## gas-phase dissociative electron attachment e⁻ + Ir(hfac) → Ir + hfac⁻, hfac: hexafluoroacetylacetonato
r²SCAN-D4//ωB97X-D3(BJ) results
remark: not checked against measurements; includes a large, rough spin-orbit shift
thermodynamic threshold (T = 0 K): -0.27 eV

## W self-diffusion along the Σ3 (111)[1-10] symmetric tilt grain boundary in bcc W
RPBE results
remark: the same calculation in r2SCAN missed its lab check
[1-10] diffusion activation energy, migration plus any defect formation: 2.02 eV
[11-2] diffusion activation energy, migration plus any defect formation: 2.02 eV
minimum activation energy over directions, referenced to bulk diffusion: -2.86 eV

## Ir(MeCp)(chd) adsorbed on Ir(111) precovered with 7.4 O per nm², 1.61 nm² cell, chd: 1,3-cyclohexadiene
rev-vdW-DF2 results
remark: this method missed its lab check on clean surfaces; an adsorbed state may be short-lived
adsorption energy (negative values indicate binding): -1.09 eV
shift in adsorption energy vs. the clean surface (positive if weaker): 0.08 eV

## amorphous SiBCN with 8% H (modelled as Si28B24N54C8H10), reaction Si-C + H2O → Si-OH + H-C of one molecule with one Si-C bond, at one 1.93 Å bond picked for a low transition state, with the attacked Si bonded to 3 N and 1 C, and the leaving C to 2 B and 2 Si at angles of 95°, 112° and 129° to the bond
rev-vdW-DF2 on r²SCAN+rVV10 geometries results
remark: not checked against measurements; the glass is a bond-switching model; this glass's gap and easiest reactions may be those of defects
initial-state energy (molecule next to the bond) referenced to the free gas and the bare glass: -0.62 eV

## Ti(OiPr)4 adsorbed on amorphous InGaZnO4 with 6.9 OH per nm², molecularly adsorbed at 0.43 per nm²
r²SCAN+rVV10 results
remark: partly dissociated, with a bond stretched by over 18%; one small patch, and a learned potential made the glass; the surface is metastable, as it has a lower form; a bond of the surface opens
length of the shortest adsorbate-to-surface Ti-O bond: 1.88 Å
length of the shortest adsorbate-to-surface O-Ga bond: 1.86 Å
shortest H···O hydrogen-bond distance (surface O-H donor): 1.75 Å
largest Ti-O bond length change upon adsorption: 0.346 Å
largest C-O bond length change upon adsorption: 0.033 Å

## MoI3* on the Si-terminated hexagonal MoSi2(10-11) surface
RPBE//rev-vdW-DF2 results
remark: the same calculation in rev-vdW-DF2 missed its lab check on binding energies; the surface itself rearranges; some starts fell apart, so it may be short-lived
harmonic-oscillator adsorption free energy at 10 Pa, 200 °C: -1.07 eV
harmonic-oscillator adsorption free energy at 10 Pa, 300 °C: -0.77 eV
harmonic-oscillator adsorption free energy at 10 Pa, 400 °C: -0.47 eV

## surface reaction B2_ads → 2 B_ads at the Ni/Si-terminated (111) surface of NiSi
optB88-vdW//rev-vdW-DF2 results
remark: the same calculation in rev-vdW-DF2 missed its lab check; the saddle has no imaginary mode on a rigid slab; the barrier may be too low, as DFT didn't follow the whole path
activation energy (Ea) relative to the adsorbed reactant state: 0.58 eV

## gas-phase reaction ScF3 + NH3 → ScF2(NH2) + HF
r²SCAN-D4//PBE0-D3(BJ) results
remark: not checked against measurements
reaction enthalpy change, ΔH_rxn (298 K): 119.3 kJ mol⁻¹

## homogeneous gas reaction AlCl3 + SiCl3 → AlCl2 + SiCl4 (abstraction route)
transition-state theory with Eckart tunneling on r²SCAN-D4//ωB97X-D3(BJ) results
log10 k_HPL at 100 °C (k in cm³/molecule/s): -19.7
log10 k_HPL at 200 °C (k in cm³/molecule/s): -18.7
log10 k_HPL at 300 °C (k in cm³/molecule/s): -18.1
log10 k_HPL at 400 °C (k in cm³/molecule/s): -17.6

## a-Al2O3 with an OH site density of 7.2 sites/nm², reaction [C4H12NSi]* + Mo(cht)(CO)3 → [C4H12NSi]Mo(cht)(CO)2* + CO (Mo(cht)(CO)3 = tricarbonyl(cycloheptatriene)molybdenum) at a full inhibitor layer of bis(dimethylamino)dimethylsilane (bound by SiMe2(NMe2)2 + H* → SiC4H12N* + C2H7N; 1.8 per nm²), 1.11 nm² periodic slab, gas held at 10 Pa
transition-state theory on ωB97M-V//r²SCAN+rVV10 results
remark: not checked against measurements; a spectator ligand has slipped on or left its metal; an unconfirmed saddle; one patch of a glass that a learned potential made; the slab has a lower form; with estimated vibrations
log10 of the net rate per site in s⁻¹ at 150 °C, ignoring competing reactions: -13.0
log10 of the net rate per site in s⁻¹ at 250 °C, ignoring competing reactions: -10.9
log10 of the net rate per site in s⁻¹ at 350 °C, ignoring competing reactions: -9.5

## ligand-dissociation step Ru(cyclo[C(CH2CH2)CHCHCHCH])* ⟶ Ru* + cyclo[C(CH2CH2)CHCHCHCH]* at the Ru(10-11) surface
harmonic transition-state theory on r²SCAN+rVV10//rev-vdW-DF2 results
remark: the same calculation in rev-vdW-DF2 missed its lab check on barriers; DFT didn't follow the whole path
base-10 logarithm of the forward reaction rate constant in s⁻¹ at 200 °C: -2.6
base-10 logarithm of the forward reaction rate constant in s⁻¹ at 300 °C: 0.0
base-10 logarithm of the forward reaction rate constant in s⁻¹ at 400 °C: 1.8
common logarithm of the rate constant of the back reaction in s⁻¹ per site, at 300 °C and unit coverages: -2.0

## amorphous Si2N2O with 1.7 NH2, 3.4 OH and 3.4 NH per nm², reaction PH2(tBu) → C4H10P* + H* (by P-H scission, with the H going to the surface's N or O, opening one of the surface's Si-N bonds; PH2(tBu) = (tert-butyl)phosphine), 1.18 nm² cell
HSE06-D3(BJ)//r²SCAN+rVV10 results
remark: r2SCAN+rVV10 missed its lab check on barriers; its edge-sharing tetrahedra may be unusually reactive; one patch of a glass that a learned potential made; the slab has a lower form
energy barrier with respect to the adsorbed state: 1.75 eV
ETS relative to the separated reactants: 1.11 eV

## α-cristobalite SiO2(101) terminated by 4.9 non-geminal single silanol groups per nm², reaction O-HfCl3* + H2S → O-HfCl2(SH)* + HCl (co-reactant's ligand exchange; following O-H* + HfCl4 → O-HfCl3* + HCl; the grafted Hf is bonded to one O and one OH of the surface), periodic surface cell, 1.63 nm²
r²SCAN+rVV10 results
remark: the saddle covers only part of the step; the saddle may be that of another motion
lower limit of the transition-state imaginary frequency: 42 cm-1

## zirconium nitride [Fm-3m, #225], H trapped at a vacancy of Zr, H coordinated by 1 N
r²SCAN+rVV10 on rescaled r²SCAN geometries results
remark: not checked against measurements
interstitial H–vacancy binding energy without zero-point correction (positive = attractive): 0.65 eV
H–vacancy binding energy (relative to interstitial H, positive for attraction, with r2SCAN ZPE correction): 0.63 eV

## amorphous In-Zn oxide (In:Zn = 1:2), Zn atom (bonded to 4 O; 3.85 Å from the defect) at an O vacancy holding one H (charge +1; as H on metal; the missing O was bonded to 1 In and 3 Zn; nearest metals Zn at 1.6 Å, Zn at 2.3 Å, In at 2.3 Å, Zn at 2.9 Å and Zn at 3.6 Å)
DFT-r2SCAN results
remark: not checked against measurements; a learned potential made the glass; includes a lasting rearrangement of the glass; without the cell's charged background, about 0.2 eV higher per unit of positive charge; with the core hole its sign may differ
initial-state Zn 1s core-level shift (CLS) from the mean Zn binding energy in the defect-free film: -0.41 eV
defect-induced initial-state shift in the Zn 1s binding energy of the same atom: -0.20 eV

## gas-phase dissociation SiMe2(NEtMe) → SiMe(NEtMe) + CH3
B2GP-PLYP-D3(BJ)//ωB97X-D3(BJ) results
remark: not checked against measurements
bond dissociation energy at 0 K: 2.02 eV

## SiH2CH3(a) → SiHCH3(a) + H(a) on the Ni(111) facet
harmonic transition-state theory on rev-vdW-DF2 results
remark: this method missed its lab check on barriers
base-10 logarithm of the forward reaction rate constant in s⁻¹ at 200 °C: 13.0
base-10 logarithm of the forward reaction rate constant in s⁻¹ at 300 °C: 13.1
base-10 logarithm of the forward reaction rate constant in s⁻¹ at 400 °C: 13.1
common logarithm of the rate constant of the back reaction in s⁻¹ per site, at 300 °C and unit coverages: 10.3

## tungsten disilicide [I4/mmm, #139], randomly placed W atoms on Si sites, 3.2 defects per 100 lattice sites, i.e. 5% of the Si sublattice
r²SCAN on PBEsol geometries results
approximate W share of the projected DOS at the Fermi level: 83 %
approximate Si share of the projected DOS at the Fermi level: 17 %

## Sc(acac)2 adsorbed on Sc/Si-terminated ScSi(010) (axes c < a < b), acac: acetylacetonate
rev-vdW-DF2 results
remark: the program warned about an electronic state
Bader net charge Q_ads: -1.87 e
adsorption-induced work function shift Δφ for a surface area of 1.6 nm² per adsorbate: 0.18 eV
ω_max of the adsorbate (harmonic): 3081 cm-1

## gas-phase reaction CoHCl → Co + HCl
PBE0-D3(BJ) results
imaginary frequency of the transition state (absolute value): 78 cm-1
transition-state Co-H bond length (bond being broken): 1.880 Å
transition-state Co-Cl bond length (bond being broken): 2.930 Å
d(Cl-H) of the forming bond in the transition state: 1.356 Å

## the aqueous cleavage of the Zr-O bond of Zr(OH)2F-OZr(OH)3 (a cluster model of ZrO2) by acid hydrolysis with H3O⁺, 3 further explicit waters, etchant at 1 mol/L, hydrolysis
ωB97M-V/SMD//B3LYP-D4 results
remark: this method missed its lab check; the metal has fewer neighbors than in many solids, so may react far more easily than its film; the metal may hold too few waters; ωB97M-V's barriers on metals are below measured ones; forms with a further bridge, which can be much lower, were left out
free energy of activation ΔG_act (25 °C, max. rise from reactants or any prior minimum): 61.0 kJ mol⁻¹
lg(k/s⁻¹) per bond from Eyring theory at 25 °C and c(etchant) = 1 mol/L: 2.1

## a-InZnO (In:Zn = 1:3), O atom (bonded to 4 Zn; 3.56 Å from the defect) at interstitial H (charge +1; as a hydroxyl; nearest metals Zn at 2.3 Å, Zn at 2.4 Å, Zn at 2.5 Å, Zn at 2.6 Å and Zn at 2.7 Å)
LAK on r²SCAN geometries results
remark: such values missed their lab check; a learned potential made the glass
C_Q(¹⁷O): -2.28 MHz

## polar orthorhombic ZrO2 (space group 29) with cation-site Sc at 6.25% and compensating O vacancies on 1.56% of the O sublattice, (111) thin film, +2% epitaxial strain, one Zr30Sc2O63 SQS supercell, lowest unconstrained path found for ferroelectric switching of 32 f.u.
HSE06 on r²SCAN+rVV10 geometries results
remark: not checked against measurements
ΔEsw (switching barrier): 11.4 meV per formula unit

## pair of neutral Ag atoms in vacuum, head-on impact, CM-frame energies, lowest electronic state obtained
scalar-relativistic LDA results
remark: not checked against measurements
r_min at 1000 eV: 0.703 Å
r_min at 3000 eV: 0.508 Å